1. tetragonal CsLiMnTe₂ (space group I4̄m2): HSE06 (remark: not the ground state) calculated largest energy gap near the Fermi level 2.267 eV, calculated gap between the highest occupied and lowest unoccupied levels 2.267 eV, maximum local spin moment 4.650 μ_B
2. monoclinic SnY₆Zn₅ (space group C2/m), In atom occupying a Zn lattice site (site 2 of 3), 1 in 10: r2SCAN+rVV10 electronic density of states near the Fermi level (within about 0.4 eV) 0.632 states/eV per atom
3. orthorhombic Mn₄V₃W (space group Pmmm): optB88-vdW electronic density of states near the Fermi level (within about 0.4 eV) 0.791 states/eV per atom
4. monoclinic Cr₃CsRb₂Se₆ (space group Cm): r2SCAN+rVV10 total magnetic moment per atom 0.75 Bohr magnetons per atom
5. rhombohedral Au₂GaPdSc₄ (space group R3̄m), neutral Sc on the Pd site, 32-atom cell, from the pure elements: r2SCAN defect formation energy 2.42 eV
6. monoclinic Ni₄Pd₃PtSi₈ (space group Pm), Al atom occupying a Ni lattice site (10-fold site), 1 in 8: BEEF-vdW (remark: doubtful: it includes the strain energy of another functional's geometry) substitutional energy 1.81 eV
7. V8SO15 (space group Imm2): HSE03 electronic density of states near the Fermi level (within about 0.4 eV) 0.053 states/eV per atom, spin polarization near the Fermi level 100 %, maximum local spin moment 1.120 μ_B
8. Ag₆SnSr₂, (101̄0)-cut slab, about 10 Å thick (on the ordered crystal's own axes), with Cu for the outermost Ag: vdW-DF-cx work function φ 2.56 eV